With r2SCAN, we obtain for BiMg₂O₂(PO₄) in Pnma, orthorhombic a G-modulus of 52 GPa and a Young's modulus of 132 GPa.

With r2SCAN, we obtain for Sn3GeO8 in Immm a G-modulus of 102 GPa and a Young's modulus of 264 GPa.

Calculations on Tl₅SbO₅ in Cmc2₁, orthorhombic with r2SCAN yield a G-modulus of 12 GPa and a Young's modulus of 31 GPa.

Calculations on CaGd₂O₄ in Pnma, orthorhombic with r2SCAN yield a G-modulus of 56 GPa and a Young's modulus of 141 GPa.